Computed values

ZrO2:(Y,Ta) in the polar Pca2₁ phase, on 12.5% and 12.5% of cation sites respectively, fully relaxed, one Zr24Y4Ta4O64 special quasirandom structure (SQS), single-domain, x_1 along the long axis and x_3 along P, with P referenced to fluorite by DFT (LDA) (remark: not checked against measurements) => piezoelectric constant e33 -1.90 C/m², piezoelectric constant e31 -1.35 C/m², piezoelectric constant e32 -1.64 C/m², piezoelectric constant e15 -0.18 C/m², piezoelectric constant e24 0.81 C/m²
wurtzite AlN with Lu on 8.33% of the cation sites, stress-free, one quasi-random Al44Lu4N48 cell, single domain by DFT (r2SCAN) (remark: not checked against measurements) => piezoelectric constant e33 1.65 C/m², piezoelectric constant e31 -0.62 C/m², piezoelectric constant e15 -0.29 C/m², piezoelectric constant e31,f of a clamped film -1.20 C/m²
ZrO2:(La,Ta) in the polar Pca2₁ phase, on 6.25% and 6.25% of cation sites respectively, film orientation (001), biaxial strain +2%, alloy model: one Zr28La2Ta2O64 SQS, domain state: single, tensor axes: 1 = long axis, 3 = P direction from the fluorite reference by DFT (PBEsol) (remark: not checked against measurements) => piezoelectric constant e33 -2.41 C/m², piezoelectric constant e31 -3.48 C/m², piezoelectric constant e32 -2.29 C/m², piezoelectric constant e15 -0.64 C/m², piezoelectric constant e24 0.57 C/m²
Li and P co-doped wurtzite AlN (4.17% and 4.17% of cation sites, respectively), unstressed single-domain crystal, disorder represented by a single Al44Li2P2N48 quasirandom cell by hybrid DFT (HSE06) (remark: not checked against measurements) => piezoelectric constant e33 1.53 C/m², piezoelectric constant e31 -0.60 C/m², piezoelectric constant e15 -0.31 C/m², piezoelectric constant e31,f of a clamped film -1.05 C/m²
Mg and Hf co-doped wurtzite AlN (25% and 25% of cation sites, respectively), unstressed single-domain crystal, disorder represented by a single Al24Mg12Hf12N48 quasirandom cell by hybrid DFT (HSE06) (remark: not checked against measurements) => piezoelectric constant e33 3.31 C/m², piezoelectric constant e31 -0.72 C/m², piezoelectric constant e15 -0.23 C/m², piezoelectric constant e31,f of a clamped film -3.46 C/m²
aluminum-doped HfO2 in the polar Pca2_1 phase, Al on 6.25% of cation sites with compensating V_O on 1.56% of O sites, film orientation (111), biaxial strain -2%, alloy model: one Hf30Al2O63 SQS, domain state: single, tensor axes: 1 = long axis, 3 = P direction from the fluorite reference by DFT (PBEsol) (remark: not checked against measurements; the polar phase is strongly distorted) => piezoelectric constant e33 -1.05 C/m², piezoelectric constant e31 -0.38 C/m², piezoelectric constant e32 -1.45 C/m², piezoelectric constant e15 -0.05 C/m², piezoelectric constant e24 2.02 C/m²
lutetium-doped ZrO2 in the polar Pca2_1 phase, Lu on 6.25% of cation sites with compensating V_O on 1.56% of O sites, film orientation (111), biaxial strain -2%, alloy model: one Zr30Lu2O63 SQS, domain state: single, tensor axes: 1 = long axis, 3 = P direction from the fluorite reference by DFT (PBEsol) (remark: not checked against measurements) => piezoelectric constant e33 -1.80 C/m², piezoelectric constant e31 -0.72 C/m², piezoelectric constant e32 -1.78 C/m², piezoelectric constant e15 -0.09 C/m², piezoelectric constant e24 0.81 C/m²
wurtzite ZnS with Mg on 8.33% of the cation sites, stress-free, one quasi-random Zn44Mg4S48 cell, single domain by DFT (r2SCAN) (remark: not checked against measurements) => piezoelectric constant e33 0.21 C/m², piezoelectric constant e31 -0.16 C/m², piezoelectric constant e15 -0.12 C/m², piezoelectric constant e31,f of a clamped film -0.22 C/m²